First-principles data

| Formula | Symmetry | System | Method | Magnetic moment of Na [μB] | Relaxation volume [Å³] | Shortest Na-Ti distance [Å] |
|---|---|---|---|---|---|---|
| Ti | P63/mmc | Na on Ti's site | r2SCAN | 0 | 5.2 | 2.94 |